Simulation summary

Formula  Space group  Functional  Electron mean free path due to electron-phonon scattering at 300 K [nm]  Resistivity due to electron-phonon scattering at 300 K [uOhm cm]
MnCo7  Fm-3m  phonons alone in PBEsol, with the spins held in order, at 300 K  3.9  22.88
cubic PuGe₃ (plutonium germanide)  Pm-3m, cubic  phonons alone in PBEsol, with the spins held in order, at 300 K  3.4  60.66